First-principles data

r2SCAN+rVV10 predicts that Ag8Hg3Ge4MoTe8S8 (#1) has a formation energy per atom of -0.13 eV/atom.
r2SCAN+rVV10 gives IrBi24Te23Se24 (#8) a formation energy per atom of -0.25 eV/atom.
r²SCAN predicts that Pd9Mn2Nb (#123) has a formation energy per atom of -0.39 eV/atom.
r²SCAN predicts that V5Rb3O14 (#157) has a formation energy per atom of -2.55 eV/atom.
HSE predicts that AgIn2SbTe2 (I-4m2) has a formation energy per atom of -0.34 eV/atom.
r2SCAN+rVV10 gives In2TeS4 (Pnna) a formation energy per atom of -0.38 eV/atom.
r2SCAN+rVV10 predicts that Zr5N2 (C2/c) has a formation energy per atom of -1.21 eV/atom.
GGA-PBEsol predicts that La3Sb2Te (#71) has a formation energy per atom of -1.41 eV/atom.
r²SCAN gives ordered Ge0.5Si0.5O2 (#82) a formation energy per atom of -2.36 eV/atom.
r2SCAN+rVV10 predicts that Zr2Ag (I4/mmm) has a formation energy per atom of -0.10 eV/atom.
r²SCAN predicts that O3-TiNaO2 has a formation energy per atom of -2.70 eV/atom.
r²SCAN gives Ta3Ti (#225) a formation energy per atom of 0.06 eV/atom.
r²SCAN predicts that VLiCs2O4 (#36) has a formation energy per atom of -2.46 eV/atom.
r²SCAN predicts that InMg2 (#189) has a formation energy per atom of -0.13 eV/atom.
GGA-PBEsol predicts that Zr6C5 (#12) has a formation energy per atom of -0.91 eV/atom.
r²SCAN gives Ni2DySi2 (#139) a formation energy per atom of -0.88 eV/atom.